DFT results

[ωB97M-V/SMD//B3LYP-D4 with no outer waters] reaction [Ru(HO2)2(H2O)4]⁺ + HO2⁻ ⇌ [Ru(HO2)3(H2O)3] + H2O in water, ligand, in any protonation state: peroxide (remark: this method missed its lab check; the method's mean absolute error on like measurements is 8.1 log units): log stability constant (log₁₀ K) at 25 °C = 15.1, standard reaction free energy ΔG° at 25 °C = -86.4 kJ mol⁻¹
[r2SCAN-D4/SMD//B3LYP-D4 with no outer waters] complexation equilibrium [Zn(H2O)6]²⁺(aq) + C6H5O7³⁻(aq) ⇌ [Zn(C6H5O7)(H2O)3]⁻(aq) + 3 H2O, ligand, in any protonation state: citrate (remark: the same calculation in ωB97M-V/SMD missed its lab check; the method's mean absolute error on like measurements is 8.8 log units): log stability constant (log₁₀ K) at 25 °C = 19.7